crystal & symmetry & observed & functional & result \\
\hline
Li$_{2}$CeYTe$_{4}$ & P2/m & - & r2SCAN+rVV10 shifted to the HSE06 gap & calculated absorption onset relative to the band gap 1.14 eV; lowest photon energy with direct absorption coefficient α$_{dir}$ ≥ 10 μm⁻¹ 3.26 eV; optical absorption coefficient for vertical transitions at a wavelength of 589 nm 0.35 per μm; ideal solar cell efficiency for a 0.5 μm thick absorber with direct absorption only 11.6 % \\
ZnPuCl$_{6}$ & P$\bar{3}$1m & - & r2SCAN+rVV10 & ΔE$_{hull}$ 79 meV per atom; cohesive energy per atom 3.46 eV per atom; volumetric mass density 4.01 g cm⁻³; formation enthalpy with spin-orbit coupling -1.815 eV per atom \\
36H-silicon carbide & - & SiC (3C, F-43m): smallest direct gap 6.0 eV (298 K) & DFT (r2SCAN) & calculated min. direct gap 3.36 eV \\
Na$_{2}$ThNpN$_{4}$ & P2/m & - & r2SCAN shifted to the HSE06 gap & calculated absorption onset relative to the band gap 0.56 eV; lowest photon energy with direct absorption coefficient α$_{dir}$ ≥ 10 μm⁻¹ 2.92 eV; optical absorption coefficient for vertical transitions at a wavelength of 589 nm 0.0071 per μm; ideal solar cell efficiency for a 0.5 μm thick absorber with direct absorption only 10.2 % \\